{"formula": "Ti3MoIr2", "sg": "Cmmm", "xc": "r²SCAN", "volume per atom [Å3/atom]": 15}
{"formula": "Tl3In2Br5", "sg": "C2/m", "xc": "r²SCAN+rVV10", "volume per atom [Å3/atom]": 36}
{"formula": "KNpGeO5", "sg": "C2/c", "xc": "r²SCAN+U", "volume per atom [Å3/atom]": 16}
{"formula": "LaPd4Se2", "sg": "P4_2/mnm", "xc": "r²SCAN", "volume per atom [Å3/atom]": 18}
{"formula": "KTlOsF6", "sg": "C2", "xc": "r²SCAN", "volume per atom [Å3/atom]": 20}
{"formula": "AuInSe2", "sg": "P4_2/m", "xc": "r²SCAN+rVV10", "volume per atom [Å3/atom]": 30}
{"formula": "LaNiN", "sg": "P4_2/mmc", "xc": "r²SCAN", "volume per atom [Å3/atom]": 16}
{"formula": "SrTi3(BO3)4", "sg": "C2", "xc": "r²SCAN+U", "volume per atom [Å3/atom]": 11}
{"formula": "Cu2MgAsSe4", "sg": "I-42m", "xc": "r²SCAN", "volume per atom [Å3/atom]": 23}
{"formula": "BaNi2As4", "sg": "I4/mmm", "xc": "r²SCAN", "volume per atom [Å3/atom]": 21}
{"formula": "Bi2MnPtO8", "sg": "Cmmm", "xc": "r²SCAN", "volume per atom [Å3/atom]": 12}
{"formula": "MgIn2Te4", "sg": "I-42m", "xc": "r²SCAN+rVV10", "volume per atom [Å3/atom]": 35}